Computed values

r2SCAN+rVV10 gives the band of the Si-O stretch of OH bonded to Al and Si (one mode per cell) at the reacting site before the step Al-O-H* + Hf(NMe2)4 → Al-O-Hf(NMe2)3* + HNMe2 (earlier: AlMe3 monomer binds at O-H and loses Me as CH4, then H2O replaces the grafted group's Me with OH, releasing CH4 (twice)) on (101) surface of α-cristobalite SiO$_2$ with 4.9 Q³ silanols/nm² (1.6 nm² cell) a mean internuclear distance r of the bonds taking part in the stretch of 1.690 Å and a Cartesian IFC between the bonded atoms in the bond direction of 17.6 eV/Å².